Computed values

Formula, Space group, Functional, Formation energy [eV/atom]
K2ZnPH, I4mm, r2SCAN meta-GGA, -0.21
PbAgF6, P-1, r2SCAN meta-GGA, -1.78
NbTeSe, Pmma, r2SCAN+D4, -0.77
CoF4, I41/a, r2SCAN+U, -1.69
Cu3KO4, P4/mmm, r2SCANh, -0.94
InCuRhMg, F-43m, r2SCAN meta-GGA, -0.33
ordered Ba0.5Sr0.5O, P63/mmc, DFT (PBE), -2.54
Co3NiZnO8, R3m, r2SCAN+U, -1.11